DFT results

Formula; Case; Method; Remark; Electron barrier change ΔΦn upon polarization switching (away from the electrode minus toward it) [eV]
short-circuited W(111)/Pca2_1-Hf0.5Zr0.5O2(001)/W(111) heterostructure; 8 cation layers, ordered cation arrangement, mismatch taken up by straining the bcc W, abrupt interfaces, no domain walls, P = 0 taken at cubic fluorite; PBEsol on r²SCAN+rVV10 geometries; "the same calculation in r2SCAN+rVV10 missed its lab check; the electrode is strained by up to 6.7%; includes any change in the interface's bonding"; -0.88